Computed values

Pd3Cu3Au2 (#47) was studied in r2SCAN, where its N_4d(EF) of Pd in states/(eV·Pd atom) equals 0.39, its N_3d(EF) of Cu in states/(eV·Cu atom) equals 0.14 and its N_5d(EF) of Au in states/(eV·Au atom) equals 0.098.
Y2IrSn4 (Amm2) was studied in r2SCAN, where its DOS at the Fermi level equals 0.45 per eV per atom.
Within r²SCAN shifted to the HSE06 gap, ErHP4O12 (#14) is found to have a refractive index along the b axis at 589 nm of 1.58, a n(589 nm) at 42° from the a axis of 1.59 and a n (λ = 589 nm, E at 31° to c) of 1.60.
Within r2SCAN, La2AuGaAl6 (P4mm) is found to have a 4s-projected electron count per Ga site in the occupied bands of 1.0, an occupied Ga 4s band center relative to the Fermi level of -7.43 eV, a 4p-projected electron count per Ga site in the occupied bands of 2.3, an occupied Ga 4p band center relative to the Fermi level of -3.38 eV, a 3p-projected electron count per Al site in the occupied bands of 2.1 and an occupied Al 3p band center relative to the Fermi level of -3.48 eV.